Computed values

GaSb (space group I-4m2), (100) surface, 8.3 Å film by DFT-PBE => surface energy 0.34 J/m2
AgTaS3 (110) (space group Cmcm), thickness t = 9.9 Å by rev-vdW-DF2 (remark: doubtful: it includes the strain energy of another functional's geometry) => surface energy 1.06 J/m2
Ca4P2O (space group I4/mmm), (100) surface, 4.5 Å film by DFT-r2SCAN => surface energy 0.78 J/m2
gadolinium monoantimonide (001) (space group Fm-3m), thickness t = 12.2 Å by MACE-MPA-0 (machine-learned potential) => surface energy 0.60 J/m2
CdZn2SSe2 (010) (space group Cm), thickness t = 8.1 Å by DFT (LDA) (remark: doubtful: it includes the strain energy of another functional's geometry) => surface energy 0.47 J/m2
zinc-blende AlP (space group F-43m), (110) surface, 5.8 Å film by DFT-PBEsol => surface energy 1.05 J/m2
15R-zinc(II) sulfide (11-20) (space group R3m), thickness t = 3.8 Å by DFT-PBEsol => surface energy 0.42 J/m2
FeNiTe2 (11-20) (space group P-3m1), thickness t = 7.8 Å by PBE+rVV10L (remark: doubtful: it includes the strain energy of another functional's geometry) => surface energy 0.67 J/m2
MoNi3 (100) (space group Pmmn), thickness t = 8.5 Å by DFT-r2SCAN (remark: doubtful: it includes the strain energy of another functional's geometry) => surface energy 2.48 J/m2
SrCaTe2 (110) (space group P4/mmm), thickness t = 9.7 Å by DFT-PBEsol => surface energy 0.34 J/m2
fluorite-type lead difluoride (111), thickness t = 17.0 Å by DFT (LDA) => surface energy 0.33 J/m2
CsCuCl2Br (100) (space group Cmcm), thickness t = 10.8 Å by PET-OMat-S (machine-learned potential) => surface energy 0.11 J/m2